DFT results

According to strained cells' levels (r²SCAN, without spin-orbit coupling), CuGaTeS (Cc) has a deformation potential constant for holes of 2.1 eV.
At the AMSET without the carriers' screening of phonons (r²SCAN's bands fitted to HSE06's, with spin-orbit coupling) level, Bi(N₃)₃ (P1̄) shows a μ_h (AMSET, 900 K) of 1 cm2/V·s, a peak thermoelectric power factor (PF) for holes calculated with AMSET at 900 K of 1.3 μW/(cm K²), a S (AMSET, p = 10¹⁹ cm⁻³, T = 900 K) of 474 μV/K, a figure of merit zT at 900 K and optimal hole doping, using an assumed value of κ_l of 0.11, an AMSET-calculated p-type mobility at 900 K along the axis with the second-highest mobility of 1 cm2/V·s and a Fröhlich scattering rate for holes in the pristine material at 900 K of 1249.1 per ps.
According to DFT (r2SCAN), YAgSi (P6̄2m) has a total magnetic moment per atom of 0.00 μ_B/atom.
At the phonons at Γ and the response to a field (r²SCAN) level, NaSb (P21/c) shows a static relative permittivity supplied to AMSET of 15.3 and an effective energy of the polar optical phonons of 17 meV.
According to PBEsol+U, CaV₃O₈ (P2₁/m) has a high-frequency dielectric constant of 11.27, a lowest optical phonon frequency of 40 cm-1, a maximum zone-center phonon frequency with LO-TO splitting of 991 cm-1 and a Pekar factor 1/ε_∞ − 1/ε_0 of 0.0498.
According to DFT (r2SCAN), NaInW2O8 (P2/c) has a ρ_calc of 7.10 g/cm^3, a decomposition energy (negative if stable) of -31 meV atom⁻¹ and a cohesive energy of the solid of 5.78 eV per atom. Experiment gives NaInW2O8 (P2/c) a density of 7.14 g/cm³ (X-ray density, X-ray diffraction).
According to r²SCAN, at 300 K with vibrations, Al₂Si₂O₇ (C2/c) has a phonon-corrected volume V at 300 K from the r2SCAN meta-GGA of 10.60 Å³ per atom.
According to DFT (r2SCAN), Mn₃Au₁₁ (C2/m) has an enthalpy of formation of -0.21 eV per atom.
According to r²SCAN, with independent particles, MgRhCd (P2₁/c) has an imaginary part of the film's refractive index at 365 nm of 2.50 and an index of refraction of the film at 365 nm of 2.31.
At the r²SCAN+U level, NaCaMgFeSi4O12 (C2) shows a lowest zone-center optical phonon frequency of 113 cm-1.
According to hybrid DFT (HSE06), TlAs₃O₈ (P3̄) has an enthalpy of formation of -1.14 eV per atom.
At the r²SCAN+rVV10 level, AgZnGaTe₃ (Cm) shows a ρ_calc of 5.86 g/cm^3, a decomposition energy (negative if stable) of 16 meV atom⁻¹ and a cohesive energy of the solid of 2.91 eV per atom.
According to r²SCAN+rVV10, the (100) surface of Y6Ir5 (C2/m) has a work function of 2.90 eV.
According to DFT (r2SCAN), Ti3NiAl2O (Fd-3m) has a calculated bandgap energy of 0.00 eV.
At the r²SCAN+rVV10 level, RbInTe₂ (I4/mcm) shows a ρ_calc of 5.27 g/cm^3, a decomposition energy (negative if stable) of -83 meV atom⁻¹ and a cohesive energy of the solid of 3.02 eV per atom.
According to DFT (r2SCAN), AgCd (Pm3̄m) has a calculated bandgap energy of 0.00 eV. Experiment gives AgCd (Pm-3m) a band gap of 0 eV (metallic, no gap).